[r2SCAN] Hf₂NbZn₃ [P4/mmm, no. 123]: number of electrons in occupied 5d states per Hf atom = 3.5, mean energy of the filled hafnium 5d states measured from the Fermi level = -2.09 eV, number of electrons in occupied 4d states per Nb atom = 4.8, mean energy of the filled niobium 4d states measured from the Fermi level = -1.98 eV, number of electrons in occupied 3d states per Zn atom = 9.9, mean energy of the filled zinc 3d states measured from the Fermi level = -7.48 eV
[r2SCAN shifted to the HSE06 gap] SrCaFe₂As₂F₂ [P4mm, no. 99]: real part of the refractive index at 589 nm with the electric field perpendicular to c = 4.51, n (E ∥ c, λ = 589 nm) = 2.87
[r2SCAN+rVV10] TlInGeSe₃ [P2₁/m, no. 11]: germanium electric field gradient (V_zz) = -7.48 ×10²¹ V/m², EFG asymmetry parameter η at the Ge site = 0.09, Ge quadrupolar coupling magnitude = 35.5 MHz, frequency of the uppermost Ge NQR line = 5.91 MHz
[r2SCAN] Ni₅Zn [Cmmm, no. 65]: DOS at the Fermi level = 0.96 per eV per atom
[r2SCAN] Ca₂Ni₆P₃ [P6̄2m, no. 189]: elastic tensor component C11 = 218 GPa, elastic tensor component C12 = 87.1 GPa, elastic tensor component C13 = 81.9 GPa, elastic tensor component C33 = 237 GPa, elastic tensor component C44 = 72.8 GPa
[r2SCAN] Ag2Au2Zn3 [C2/m]: number of electrons in occupied 4d states per Ag atom = 9.9, mean energy of the filled silver 4d states measured from the Fermi level = -5.06 eV, number of electrons in occupied 5d states per Au atom = 9.8, mean energy of the filled gold 5d states measured from the Fermi level = -5.02 eV, number of electrons in occupied 3d states per Zn atom = 10, mean energy of the filled zinc 3d states measured from the Fermi level = -7.85 eV
[r2SCAN+U] MgFeP2O7 [P-1]: conduction-band effective mass at 11° from the normal to the (001) plane = 6.4 m₀, electron effective mass at 15° from the normal to the ac plane = 9.3 m₀, m_e* (18° from [100]) = 23 m₀
[r2SCAN] Hf₂TiNbO [P4/mmm, no. 123]: DOS(E_F) (with SOC) = 0.74 per eV per atom, cohesion energy calculated with SO coupling = 6.29 eV per atom